Na2HgSnSe4 (I-4) (carriers: electrons) was studied in HSE, where its min[E_CB2(k) − E_CB1(k)] for k near the CBM (HSE06) equals 1.82 eV and its smallest HSE06 direct gap between the first and second conduction bands near the band edge (up to 5 eV) equals 1.82 eV. Within r2SCAN+rVV10, tetragonal ZrOS (P4/nmm, no. 129) is found to have a ρ_calc of 5.64 g/cc, an E_hull (compound itself excluded from the hull) of 8 meV per atom and an energy of cohesion of 6.81 eV per atom. Experiment gives ZrOS (phase not stated) a density of 4.87 g/cm³. InZn₃AgS₅ (P1, no. 1) was studied in r²SCAN, where its κph,a (300 K, r2SCAN BTE) equals 4.31 W/m·K, its phonon thermal conductivity along b at 300 K from r²SCAN Boltzmann transport calculations equals 3.73 W/m·K, its r2SCAN BTE lattice thermal conductivity along c at 300 K equals 3.63 W/m·K, its r2SCAN BTE mean free path Λ50 at 50% thermal conductivity accumulation at 300 K equals 188.5 nm, its isotope-pure κph at T = 300 K, averaged over directions (BTE, r2SCAN) equals 3.91 W/m·K and its proportion of heat-carrying phonon scattering due to four-phonon interactions in an r2SCAN BTE calculation at 300 K equals 20.7 %. the YLi₅S₄ (011) surface (Immm, no. 71) was studied in r²SCAN, where its IP equals 4.62 eV. Within r²SCAN, ZrCu₂Te₃ (C2/m, no. 12) is found to have a ρ_calc of 6.54 g/cc, an E_hull (compound itself excluded from the hull) of -38 meV per atom and an energy of cohesion of 3.99 eV per atom. Bi₂NdO₄Cl (P4/mmm, no. 123) was studied in HSE, where its HSE06 lattice thermal conductivity in the a direction at 300 K from the phonon BTE equals 6.54 W/m·K, its κL along b at 300 K (BTE, HSE06) equals 6.54 W/m·K, its κL along c at 300 K (HSE06, phonon BTE) equals 0.77 W/m·K, its phonon mean-free-path at a normalised accumulated thermal conductivity of 0.5 at 300 K (Peierls–Boltzmann equation, HSE06) equals 18.5 nm, its average isotopically pure lattice thermal conductivity at 300 K (BTE, HSE06) equals 4.64 W/m·K and its 4-phonon scattering normalised by total scattering for heat-transporting modes at 300 K (phonon Boltzmann equation, HSE06 hybrid DFT) equals 15.2 %. Within r2SCAN+rVV10, the Bi₂ZnSr (114) surface (I4/mmm, no. 139) is found to have a work function Φ of 3.63 eV. Bi₅Sr₈As (I4̄, no. 82) was studied in GGA-PBEsol, where its ρ_calc equals 6.19 g/cc, its E_hull (compound itself excluded from the hull) equals 33 meV per atom and its DOS at the Fermi level equals 0.77 per eV per atom. Within GGA-PBEsol, the Be₂Co₃Lu (213̄0) surface (P6/mmm, no. 191) is found to have a work function Φ of 3.86 eV. Within r²SCAN, the Ni₅Fe₇ (201) surface (Cmmm, no. 65) is found to have a work function Φ of 4.93 eV. Within Boltzmann equation in r2SCAN, MgCu₂GeTe₄ (I4̄2m, no. 121) is found to have a fraction of the phonon thermal conductivity carried by interband tunneling at 300 K (r2SCAN BTE) of 1.29 %, a highest-to-lowest directional ratio of lattice thermal conductivity κl at 300 K obtained by solving the BTE with r2SCAN force constants of 1.23, a worst-direction phonon thermal conductivity kph at 300 K (Boltzmann transport, r2SCAN) of 5.51 W/m·K, a mode-averaged phonon linewidth normalized by frequency at 300 K with the r2SCAN meta-GGA of 1.4 % and an orientation-averaged phonon thermal conductivity at 300 K from r²SCAN Boltzmann transport calculations of 6.38 W/m·K. Within r2SCAN+rVV10, Tl₃SiTe₃ (P1̄, no. 2) is found to have a ρ_calc of 7.29 g/cc, an E_hull (compound itself excluded from the hull) of -28 meV per atom and an energy of cohesion of 3.08 eV per atom. Measurements on Tl3SiTe3 (P-1) find a density of 7.37 g/cm³ (triclinic, X-ray density from lattice parameters). Within r²SCAN, Ga₂Cu₂Te₃S (C2, no. 5) is found to have a magnetization M of 0.00 μB per atom. Within r²SCAN, MnTaO4 (P2/c) is found to have an average volume per atom of 10.9 Å³ per atom. Within HSE, CuZnGaSe3 (Cm) is found to have a HSE06 lattice thermal conductivity in the a direction at 300 K from the phonon BTE of 6.68 W/m·K, a κL along b at 300 K (BTE, HSE06) of 7.61 W/m·K, a κL along c at 300 K (HSE06, phonon BTE) of 6.33 W/m·K, a phonon mean-free-path at a normalised accumulated thermal conductivity of 0.5 at 300 K (Peierls–Boltzmann equation, HSE06) of 121.7 nm, an average isotopically pure lattice thermal conductivity at 300 K (BTE, HSE06) of 7.02 W/m·K and a 4-phonon scattering normalised by total scattering for heat-transporting modes at 300 K (phonon Boltzmann equation, HSE06 hybrid DFT) of 12.3 %. Within r²SCAN, the SnCdP₂ chalcopyrite (114) surface is found to have a γ_surf of 0.80 J m⁻².